DFT results

[r2SCAN meta-GGA] Mg(BF₄)I (space group P4₂/mbc, no. 135): net magnetic moment μ = 0.00 Bohr magnetons per atom
[r2SCAN meta-GGA] KNi₂P₂ (space group Cmcm, no. 63): net magnetic moment μ = 0.00 Bohr magnetons per atom
[r²SCAN+rVV10] Cs₂KAlAs₂ (space group Immm, no. 71): net magnetic moment μ = 0.00 Bohr magnetons per atom
[r2SCAN meta-GGA] Zr₃In (space group Pm3̄m, no. 221): net magnetic moment μ = 0.00 Bohr magnetons per atom
[r2SCAN meta-GGA] NaMgSiAs4P (space group I-4): net magnetic moment μ = 0.00 Bohr magnetons per atom
[r²SCAN+rVV10] SrIF (space group P4/nmm): net magnetic moment μ = 0.00 Bohr magnetons per atom
[r2SCAN meta-GGA] TlTaWO₆ (space group Imma, no. 74): net magnetic moment μ = 0.00 Bohr magnetons per atom
[DFT (PBE)] LaCr₂Ge₂ (space group I4/mmm, no. 139): net magnetic moment μ = 0.00 Bohr magnetons per atom